Computed values

r²SCAN-D4//ωB97X-D3(BJ) run on F atom loss from gaseous TaFCl2 to form TaCl2 (remark: not checked against measurements; a ground state's spin is unsure) finished: bond dissociation energy at 0 K = 6.48 eV